Simulation summary

[DFT (r2SCAN)] orthorhombic FeLuB2 in Pnma, #62: net magnetic moment = 0.00 μB/atom